DFT results

Calculations on the (110) surface of CrPd$_{4}$ [I4/m] (12.9 Å thick film) with PBEsol+DMFT (remark: not the ground state) yield a calculated electronic band gap of 0.0 eV.

With DFT-HSE06, we obtain for the (010) surface of Fe2Pt3Al [Cmmm] (17.5 Å film) a calculated electronic band gap of 0.0 eV.

Calculations on the (101) surface of CaScAu$_{4}$ [P4/mmm] (13.3 Å thick film) with DFT-HSE06 yield a calculated electronic band gap of 0.0 eV.

Calculations on the (110) surface of CaRhBi [Pnma] (7.9 Å thick film) with DFT-HSE06 yield a calculated electronic band gap of 0.0 eV.

Calculations on YAg [R-3m] with DFT-r2SCAN yield a calculated electronic band gap of 0.0 eV. As measured, YAg (B2 (CsCl type), Pm-3m) has a band gap of 0 eV (a metal, no gap).

Calculations on the (11-20) surface of SrAl2H2 [P-3m1] (6.8 Å film) with vdW-DF-C09 yield a calculated electronic band gap of 0.0 eV.

Calculations on the (11-20) surface of BaV$_{2}$F$_{6}$ [P-31m] (11.0 Å thick film) with PBEsol+DMFT (remark: not the ground state) yield a calculated electronic band gap of 3.6 eV.

With DFT-HSE06, we obtain for the (100) surface of Pd$_{5}$Te [Cmmm] (8.1 Å thick film) a calculated electronic band gap of 0.0 eV. As measured, bulk Pd5Te (phase not stated) has a band gap of 0 eV (a metal, no gap).

With DFT-PBEsol, we obtain for Ga$_{3}$N$_{2}$P [P3m1] a calculated electronic band gap of 0.0 eV.

With DFT-HSE06, we obtain for a (001) film of ScHfNi (about 8 Å thick (on the ordered crystal's own axes)) a calculated electronic band gap of 0.0 eV.

Calculations on Pd$_{4}$Pt$_{2}$Ge$_{3}$ [Amm2] with DFT-r2SCAN yield a calculated electronic band gap of 0.0 eV.

Calculations on Li$_{2}$S [P6$_{3}$/mmc] with LAK yield a calculated electronic band gap of 3.9 eV.